Simulation summary

Q: What does r2SCAN + T-matrix and Boltzmann transport give for Sb on C's site in 4H-SiC [P63mc] (4H polytype, hexagonal (h) C site, neutral, 1 unpaired electron, 1e20 defects/cm³, averaged over directions) (remark: this method missed its lab check; leaves out scattering by the defect's spin or reorientation)?
A: The lattice thermal conductivity at 300 K with defect scattering from the mass difference only is 156 W/(m·K) and the lattice thermal conductivity κL at 300 K including only the force-constant perturbation of the defect is 275 W/(m·K).